DFT results

Tl2Sr12Zn25O39 in P1, no. 1 (no spin) was studied in HSE06 hybrid DFT, where its crystallographic density Dx equals 6.27 g/cm3.
CuAl3 in Pmm2, no. 25 (no spin) was studied in r2SCAN meta-GGA, where its bulk elastic modulus equals 103 GPa.
The (02-21) surface of RhPd3Bi8 in R-3, no. 148 was studied in r2SCAN+rVV10, where its surface energy equals 0.9 J/m^2.
Within BEEF-vdW, Mn2GaB2 in R-3m is found to have a crystallographic density Dx of 6.47 g/cm3, a ΔE vs. competing phases of 117 meV/atom and a density of states at the Fermi level of 0.32 per eV per atom.